Calculated properties

crystal; space group; theory; remark; shear sound speed (polycrystalline) [km s⁻¹]; Debye temperature from elastic wave velocities [K]
Zr₆RuPt₂Si₆; Immm; PET-OMAD-S (machine-learned potential); -; 3.356; 435.6
LaScPtNiZn₄; Amm2; PET-OMat-S (machine-learned potential); -; 1.794; 228.6
W₆Si₃CN₂; P2; r2SCAN meta-GGA; -; 2.829; 402.3
Cd₃SnTe₄; Pm3̄m; r2SCAN meta-GGA; -; 1.924; 208.1
CuAg3Cd2Ge2Te8; C2; PET-MAD-S 1.6+D3(BJ) (machine-learned potential); -; 1.535; 164.2
Sr2Ag2NiO2Se2; I4/mmm; DFT (PBEsol); -; 2.231; 286.6
Li₂PbMnCl₆; R3̄; DFT (PBEsol); -; 1.971; 229.4
MnCuIn₂; P4/mmm; HISS; doubtful: it relaxed to a cell whose proportions differ from the given one's by over 8%; 1.375; 173.7
Zn4P2SbAs5; Cm; PET-OMAD-S (machine-learned potential); -; 2.335; 276.5
MnNi₄Si₅Ge; Cm; MACE-MPA-0 (machine-learned potential); -; 3.040; 422.9
Cu₃Ag₆Pd₃Sn₄; Cm; SevenNet-0 (machine-learned potential); -; 1.308; 170.8
CoNi₃Au₂Cu₂N₂; Fmmm; SevenNet-0 (machine-learned potential); -; 1.825; 270.7
InAlS₂; Ima2; DFT (PBEsol); -; 2.438; 282.9
MgCd3Te3Se; R3m; MACE-MPA-0+D3(BJ) (machine-learned potential); -; 1.465; 153.6
InAlGaBP₄; Pm; HSE06 hybrid DFT; -; 3.842; 472.5
BaSrAl₄S₈; C222; r2SCAN meta-GGA; -; 2.836; 321.9